compound  case  theory  remark  net s spin on the atom (in its PAW sphere) [electrons]  net p spin on the atom (in its PAW sphere) [electrons]  net d spin on the atom (in its PAW sphere) [electrons]
amorphous InGaZnO4  Zn atom (neighbours O at 1.86, 1.90 and 2.05 Å; nearest metal In at 2.95 Å; 1.92 Å from the defect) at an O vacancy (charge +1; the missing O was bonded to 1 In and 3 Zn; nearest metals Zn at 1.9 Å, Zn at 2.1 Å, In at 2.1 Å, Zn at 2.5 Å and Ga at 3.3 Å)  HSE06 on r²SCAN geometries  a learned potential made the glass; it may ionize in a larger cell; this form is never the stable one in HSE06  0.037  0.033  0.006